Computed values

r2SCAN+rVV10 run on zirconium monotelluride (10-11)/Ti9Se2 (010) interface finished: work of separation = 2.11 J m-2, smallest cross-interface atomic separation = 2.64 Å, interfacial contact potential = -0.764 eV
r2SCAN+rVV10 run on yttrium fluoride (101)/KYS2 (0001) interface finished: work of separation = 0.580 J m-2, smallest cross-interface atomic separation = 2.40 Å, interfacial dipole = 3.44 eV